| crystal | method | remark | result |
|---|---|---|---|
| melt-quenched amorphous Si0.71B0.24Al0.05O0.52N0.89 | r2SCAN+rVV10 | a learned potential made the glass | ρ 2.746 g/cm^3; tensile modulus 175 GPa; ⟨CN_cation⟩ 3.78; average distance between bonded atoms 1.661 Å; ΔE_form -1.64 eV atom⁻¹ |
| melt-quenched amorphous Ge34Te30Ga20Se16 | r2SCAN+rVV10 | a learned potential made the glass | ρ 5.240 g/cm^3; tensile modulus 37.4 GPa; average coordination number 3.28; average distance between bonded atoms 2.594 Å; ΔE_form -0.141 eV atom⁻¹ |
| amorphous Ga13Si7Te59.2Se20.8 | a learned potential | - | ρ 5.024 g/cm^3; atomic number density ρ0 29.38 atoms/nm³; average coordination number 2.579 |
| amorphous Zr54Ti35La11 oxide | r2SCAN+rVV10 | a learned potential made the glass | ρ 5.092 g/cm^3; tensile modulus 112 GPa; ⟨CN_cation⟩ 6.31; average distance between bonded atoms 2.125 Å; ΔE_form -3.56 eV atom⁻¹ |
| amorphous Co76Sc13Zr11 | r²SCAN | a learned potential made the glass | ρ 7.491 g/cm^3; average coordination number 12.5; average distance between bonded atoms 2.677 Å; ΔE_form -0.0490 eV atom⁻¹ |
| melt-quenched amorphous Se53S32Si15 | r2SCAN+rVV10 | a learned potential made the glass | ρ 3.165 g/cm^3; tensile modulus 10.8 GPa; average coordination number 2.30; average distance between bonded atoms 2.240 Å; ΔE_form -0.190 eV atom⁻¹ |
| amorphous Al70Si14Hf9La7 oxynitride with 16% N | r2SCAN+rVV10 | a learned potential made the glass | ρ 4.091 g/cm^3; tensile modulus 149 GPa; ⟨CN_cation⟩ 4.67; average distance between bonded atoms 1.915 Å; ΔE_form -2.95 eV atom⁻¹ |
| melt-quenched amorphous Te56Ge24Sb20 | r2SCAN+rVV10 | a learned potential made the glass | ρ 5.686 g/cm^3; tensile modulus 23.1 GPa; average coordination number 2.84; average distance between bonded atoms 2.808 Å; ΔE_form 0.0294 eV atom⁻¹ |
| melt-quenched amorphous As0.4S0.6 | a learned potential | - | ρ 2.964 g/cm^3; atomic number density ρ0 36.27 atoms/nm³; average coordination number 2.402 |
| melt-quenched amorphous Al2O3-HfO2-Lu2O3-ZrO2 (30.9 mol% HfO2, 22.1 mol% ZrO2 and 13.2 mol% Lu2O3, balance Al2O3) | r2SCAN+rVV10 | a learned potential made the glass | ρ 6.215 g/cm^3; tensile modulus 137 GPa; ⟨CN_cation⟩ 5.48; average distance between bonded atoms 2.023 Å; ΔE_form -3.50 eV atom⁻¹ |
| melt-quenched amorphous Te90Si5Se5 | r2SCAN+rVV10 | a learned potential made the glass | ρ 5.514 g/cm^3; tensile modulus 18.8 GPa; average coordination number 2.29; average distance between bonded atoms 2.769 Å; ΔE_form 0.0894 eV atom⁻¹ |
| amorphous La60Zr31Si9 oxide | r2SCAN+rVV10 | a learned potential made the glass | ρ 5.725 g/cm^3; tensile modulus 88.9 GPa; ⟨CN_cation⟩ 6.38; average distance between bonded atoms 2.330 Å; ΔE_form -3.66 eV atom⁻¹ |